Simulation summary

| compound | symmetry | case | functional | remark | result |
|---|---|---|---|---|---|
| 3C-silicon carbide | F-43m, no. 216 | native Si interstitial, 3C polytype, charge +2, spin 1, about C3v symmetry, nucleus: C with 4 Si at 1.82 to 1.90 Å, 3.66 Å from the atom with the most spin, mean of 9 alike | DD-PBE0 on HSE06 geometries | the ground state is unsure; the cell is far too small for this state | isotropic ¹³C hyperfine coupling a 12.5 MHz; axial ¹³C hyperfine coupling b (A∥ = a + 2b) 0.05 MHz; net spin on the atom (in its Voronoi cell) 0.007 electrons |
| diamond (carbon) | - | Pd on a lattice site, charge +1, spin 1/2, about C3v symmetry, nucleus: C with 3 C at 1.48 to 1.51 Å and 1 Pd at 1.85 Å, 3.11 Å from the atom with the most spin, mean of 3 alike | HSE06 | - | isotropic ¹³C hyperfine coupling a 2.87 MHz; axial ¹³C hyperfine coupling b (A∥ = a + 2b) 3.59 MHz; net spin on the atom (in its Voronoi cell) 0.029 electrons; net s spin on the atom (in its PAW sphere) 0.001 electrons; net p spin on the atom (in its PAW sphere) 0.014 electrons |